Q: What does DFT-LDA give for a sheet of NbWS4 (Pm) (4 layers)?
A: The WF is 6.28 eV.

Task: estimate the DFT (PBEsol) result for the (11-20) surface of FeMo2 (P-3m1) (10.9 Å film).
Answer: WF 4.74 eV

Q: What does DFT (PBE) give for orthorhombic platinum silicide(001) surface (Pnma) (6.0 Å thick layer)?
A: The WF is 4.70 eV.
In experiments on PtSi (Pnma), the work function is 5.4 eV (300 K).

Task: estimate the DFT-LDA result for rhombohedral PtIr(10$\bar{1}$0) surface (R$\bar{3}$m) (4.0 Å thick layer).
Answer: WF 5.77 eV

Task: estimate the DFT (PBE) result for theta-tantalum nitride(11$\bar{2}$0) surface (13.3 Å thick layer).
Answer: WF 4.44 eV
Measurements on TaN (phase not stated) find a work function of 4.3 eV (film, approximate, gate metal).

Q: What does DFT (PBE) give for orthorhombic MoTi(100) surface (Cmmm) (7.9 Å thick layer)?
A: The WF is 3.62 eV.

Q: What does DFT (PBEsol) give for L21 Co$_{2}$MnSi(110) surface (3.9 Å thick layer)?
A: The WF is 4.73 eV.

Task: estimate the DFT (PBEsol) result for B2 ruthenium aluminide(110) surface (4.2 Å thick layer).
Answer: WF 4.79 eV